Simulation summary

Calculations on an I atom (in HI2OTi; bonded to Ti; accepting an H bond from O; one of 2 alike) of the adsorbed product of the step O-TiI3* + H2O → O-TiI2(OH)* + HI (earlier: TiI4 binds at O-H and loses I as HI) on hydroxyl-covered anatase TiO2(001) with a terminal OH density of 4.7 × 10¹⁴ cm⁻² (0.78 nm⁻² coverage) with r²SCAN+rVV10 (remark: the real surface's full reconstruction is left out; the product may have lower forms) yield a bonded I–Ti distance of 2.67 Å, a H···acceptor distance of the hydrogen bond accepted from O of 2.59 Å and a height along the surface normal, measured from the adsorbate-free slab's topmost heavy atom of 2.8 Å.